RhVS3 (P21/m) by r2SCAN+rVV10 -> E_f -0.89 eV/atom
Y₂CoSnO₆ (Pmc2₁, #26) by r2SCAN+U+rVV10 -> E_f -2.79 eV/atom
BaYO(BO₃) (Pnma, #62) by HSE -> E_f -3.16 eV/atom
TlMg2OsO6 (P-31c) by HSE -> E_f -1.57 eV/atom
PdGa₂O₃ (P2₁, #4) by r²SCAN -> E_f -1.68 eV/atom
LuAl₃O₆ (P2₁/c, #14) by r²SCAN -> E_f -3.44 eV/atom
Sc2ZrO5 (Cmc21) by r²SCAN -> E_f -3.79 eV/atom
YBiSnO₆ (P4₂nm, #102) by r2SCAN+rVV10 -> E_f -2.10 eV/atom
GaNbSbO5 (C2/c) by r2SCAN+rVV10 -> E_f -2.22 eV/atom
Ni₃In₂Bi₅ (P4/mmm, #123) by r2SCAN+rVV10 -> E_f 0.07 eV/atom
V₂Se (P4/nmm, #129) by r2SCAN+rVV10 -> E_f -0.54 eV/atom
MgZrSnO4 (Pc) by r2SCAN+rVV10 -> E_f -2.81 eV/atom